First-principles data

compound, symmetry, theory, volume per atom [Å3/atom]
orthorhombic MgMo2O4 (magnesium molybdenum oxide), Imma, PBEsol, 11
monoclinic BaSrPb2Te4 (barium strontium lead telluride), P2/m, LDA, 35